Simulation summary

- NaHSe2 in P1: r²SCAN formation energy relative to the convex hull 72 meV per atom, atomisation energy per atom 2.57 eV per atom, mass density 3.25 g/cm3
- Mg3Ni4P4 in Immm: r²SCAN C44 76.0 GPa, C55 47.8 GPa, C66 52.6 GPa
- Na3InCr2O6 in C2/m: r2SCAN+U electron effective mass along the b axis 1.9 m_0, electron effective mass along a direction 3° from the reciprocal axis c* 2.2 m_0, electron mass 3° off the a-axis 3.0 m_0
- U(PO4)F2 in Pmmn: r2SCAN+rVV10 max. atomic-sphere spin moment ms 0.84 Bohr magnetons
- AuTeBr7 in P-1: r2SCAN+rVV10 mean atoms-in-molecules (AIM) charge on Au 0.52 e, mean atoms-in-molecules (AIM) charge on Te 1.42 e, mean atoms-in-molecules (AIM) charge on Br -0.28 e
- Cs2SnI6 in Fm-3m: r2SCAN+rVV10 incompressibility 14 GPa
- CuZnGa in Pnma: r²SCAN real part of the dielectric function at 633 nm -14, imaginary permittivity ε″ at 633 nm 19
- BiSe2 in C2/m: r2SCAN+rVV10 hole effective mass at 9° from [10−1] 0.41 m_0, hole eff. mass (b direction) 0.61 m_0, effective hole mass along a direction tilted 27° from the normal to the a–b plane 2.3 m_0
- Mg4NbRh5 in P4/mmm: r²SCAN DOS(EF) 0.44 per eV per atom
- PbTeF6 in P21/c: r²SCAN mean atoms-in-molecules (AIM) charge on Pb 1.66 e, mean atoms-in-molecules (AIM) charge on Te 2.79 e, mean atoms-in-molecules (AIM) charge on F -0.74 e
- Cs2RbAg3Sb2 in R-3m: r2SCAN+rVV10 5p-projected electron count per Cs site in the occupied bands 6.0, normalized first moment of the occupied Cs 5p projected density of states about the VBM -8.99 eV, 4p-projected electron count per Rb site in the occupied bands 6.0, normalized first moment of the occupied Rb 4p projected density of states about the VBM -12.22 eV, 4d-projected electron count per Ag site in the occupied bands 9.9, normalized first moment of the occupied Ag 4d projected density of states about the VBM -3.81 eV
- LaIr2Zn2 in P4/mmm: r²SCAN 5d-projected electron count per La site in the occupied bands 2.2, mean energy of the filled lanthanum 5d states measured from the Fermi level -2.95 eV, 4f-projected electron count per La site in the occupied bands 0.2, mean energy of the filled lanthanum 4f states measured from the Fermi level -2.03 eV, 5d-projected electron count per Ir site in the occupied bands 8.3, mean energy of the filled iridium 5d states measured from the Fermi level -2.54 eV
- Ba4GaNbO8 in P21/c: r2SCAN shifted to the HSE06 gap direct absorption edge (α = 1 μm⁻¹) 4.90 eV, calculated onset energy in excess of the band gap Eg 0.21 eV, direct absorption edge (α = 10 μm⁻¹) 5.24 eV, direct absorption coefficient at 589 nm 0.00 per μm, limiting efficiency of a 0.5-micrometre-thick solar cell based on the direct absorption spectrum 0.0 %
- Y2CoB10 in Pbam: r²SCAN ΔHf -0.6 eV per atom
- RbCaScCl6 in P-31c: r2SCAN+rVV10 distance between the nearest scandium and chlorine atoms 2.50 Å, distance between the nearest calcium and chlorine atoms 2.72 Å, distance between the nearest rubidium and chlorine atoms 3.23 Å
- Sr3YRhO6 in R-3c: r2SCAN+SOC spin-orbit-induced spin splitting in the valence band 0.00 meV, valence-band spin-splitting constant 0.00 eV Å, magnitude of the conduction-band spin splitting 0.00 meV, CB spin-splitting coefficient α 0.00 eV Å